Simulation summary

Q: What does optB88-vdW give for Ga₂Al₂As₃Sb in C2 (remark: doubtful: it includes the strain energy of another functional's geometry)?
A: The energy of formation is -0.4 eV/atom.

Q: What does PBEsol give for Mg₃ZnSe₄ in R3̄m (at 10 GPa)?
A: The lowest optical phonon at the zone centre (negative if imaginary) is 81.75 cm⁻¹, the mean lattice thermal conductivity at 300 K is 5.391 W/(m K), the lattice thermal conductivity across the c axis at 300 K is 5.199 W/(m K), the lattice thermal conductivity along the c axis at 300 K is 5.775 W/(m K) and the mean lattice thermal conductivity at 300 K with a single isotope of each element is 5.524 W/(m K).

Task: estimate the BEEF-vdW result for Hf₄PdIn in P2/m.
Answer: density of states within about 0.4 eV of the Fermi level 0.803 states/eV per atom

Task: estimate the optB88-vdW result for LiScCl₄ in P2/m.
Answer: theoretical smallest direct gap 2.816 eV

Q: What does r2SCAN+rVV10 give for Sn₃S₄Te₂ in P3̄m1?
A: The energy of formation is -0.4 eV/atom.

Q: What does mBEEF give for MoFe2GaN in P4/mmm?
A: The net moment is 0.8 μB/atom.

Q: What does PBEsol give for LaPtAl4Ge2 in R-3m (on the lattice of LaNiAl4Ge2)?
A: The lowest optical phonon at the zone centre (negative if imaginary) is 66.13 cm⁻¹.

Task: estimate the r2SCAN result for In₄AlP₂As₃ in R3m.
Answer: mean electron mass 0.06 m_e